Simulation summary

Within PBEsol ΔSCF on r2SCAN+rVV10 geometries, a surface O atom (bonded to 2 Si; 2.5 Å below the surface's top heavy atom; one of 16 alike) of α-cristobalite SiO2(101) surface with 4.9 F atoms per nm² (remark: its lab check passed, but had no case like this) is found to have an O 1s ionization potential (IP, relative to vacuum, aligned to one experimental line) of 539.15 eV.